Computed values

- antipolar o-ZrO2 (100) film (Pbca, freestanding, 6 cation layers thick), O exchanged for NH on both surfaces at 2 per 27 Å² each, indexed to lattice parameters 10.1, 5.3 and 5.1 Å: r2SCAN+rVV10 (remark: not checked against measurements; sensitive to the arrangement of H; the k-mesh can miss a band edge) Eea relative to the bulk conduction-band edge (mean of both sides) 1.94 eV
- free-standing HfO2 slab (parent phase: polar orthorhombic Pca21, orientation: (101), cation layers: 8), polar axis ∥ c, adsorbate-free: r2SCAN+rVV10 (remark: not checked against measurements; it may have no barrier to the lower form; only metastable; the k-mesh can miss a band edge) χ (bulk CBM, P⁺ surface) 0.55 eV, Eea relative to the bulk conduction-band edge (negatively polarised face) 3.18 eV
- a free-standing (001) film of 8 cation layers cut from monoclinic (P21/c) Hf0.5Zr0.5O2, Hf and Zr in alternate planes, with 2 H2O taken up on each face per 27 Å² cell: HSE06 on r2SCAN+rVV10 geometries (remark: not checked against measurements; sensitive to the arrangement of H; the k-mesh can miss a band edge) χ (from bulk CBM, face with higher E_vac) 1.77 eV, electron affinity E_vac − EC (bulk EC, lower of the two faces' vacuum levels) 1.46 eV
- free-standing (100)-oriented anatase TiO2 film (I41/amd, 8 cation layers thick), 2×1 cell, with 2 × (O replaced by 2 F) on each face per 72 Å² cell: one-shot HSE06 on r2SCAN+rVV10 orbitals and geometries (remark: not checked against measurements; one-shot gaps come out too wide in this compound; the k-mesh can miss a band edge) average electron affinity (EA) of the top and bottom surfaces 5.08 eV, calculated VBM–CBM gap (counting any surface states) 4.31 eV